formula & system & theory & remark & result \\
\hline
In-Ga-Zn oxide (amorphous, 3:2:1 metal atomic ratio) & In atom (bonded to 5 O; 3.42 Å from the defect) at an O vacancy (charge +2; the missing O was bonded to 1 In and 2 Ga; nearest metals Ga at 1.7 Å, In at 2.4 Å, Ga at 2.9 Å, Ga at 3.0 Å and In at 3.4 Å) & LAK on r²SCAN geometries & such values missed their lab check, which had only other elements; a learned potential made the glass; includes a lasting rearrangement of the glass & QCC C_Q for In-115 -74 MHz \\
non-crystalline In-Zn oxide of metal composition In:Zn = 5:1 & In atom (bonded to 5 O and 1 H; to 6 O without the defect; 2.14 Å from the defect) at an O vacancy holding one H (charge +1; as H on metal; the missing O was bonded to 3 In; nearest metals In at 1.9 Å, In at 2.0 Å, In at 2.1 Å, In at 3.6 Å and In at 3.7 Å) & LAK on r²SCAN geometries & such values missed their lab check, which had only other elements; a learned potential made the glass & QCC C_Q for In-115 228 MHz \\
non-crystalline In-Ga oxide of metal composition In:Ga = 2:1 & In atom (bonded to 6 O; 3.26 Å from the defect) at an O vacancy with one H 4.1 Å away (charge -1; as H on metal; the missing O was bonded to 1 In and 2 Ga; the metals nearest to the vacant site are In at 1.6 Å, In at 1.6 Å, In at 2.9 Å, In at 3.2 Å and Ga at 3.5 Å) & LAK on r²SCAN geometries & such values missed their lab check, which had only other elements; a learned potential made the glass; metals trap two of the electrons, and in HSE06 such forms are almost never as stable as charge +1 & QCC C_Q for In-115 242 MHz \\
In-Ga-Zn oxide (amorphous, 2:3:1 metal atomic ratio) & In atom (bonded to 6 O; 2.94 Å from the defect) at an O vacancy with one H 4.2 Å away (charge -1; as H on metal; the missing O was bonded to 2 In and 2 Ga; the metals nearest to the vacant site are In at 1.6 Å, Zn at 1.8 Å, Ga at 1.9 Å, Ga at 3.1 Å and Ga at 3.6 Å) & r2SCAN & such values missed their lab check, which had only other elements; a learned potential made the glass; it may ionize in a larger cell; metals trap two of the electrons, and in HSE06 such forms are almost never as stable as charge +1 & QCC C_Q for In-115 145 MHz; electric field gradient asymmetry parameter 0.79 \\
glassy In2O3 & In atom (bonded to 6 O at 2.08 to 2.39 Å), sample 5, generated by quenching, no defect introduced & r²SCAN with semicore states & such values missed their lab check, which had only other elements; a learned potential made the glass & QCC C_Q for In-115 121 MHz \\
In-Ga-Zn oxide (amorphous, 3:1:1 metal atomic ratio) & In atom (bonded to 6 O; 2.99 Å from the defect) at interstitial H (charge +1; as a hydroxyl; nearest metals In at 2.6 Å, Ga at 2.7 Å, In at 2.7 Å, In at 2.9 Å and In at 3.0 Å) & r2SCAN & such values missed their lab check, which had only other elements; a learned potential made the glass & QCC C_Q for In-115 127 MHz; electric field gradient asymmetry parameter 0.50 \\